[HSE06] Ba4In3Ga3Si2 (Imm2, orthorhombic) (remark: doubtful: the cell and its end members may not have kept one structure): energy of mixing ΔE_mix (reference states: Ba2Ga3Si and Ba2In3Si, both in space group P-6m2) = 0.337 meV/atom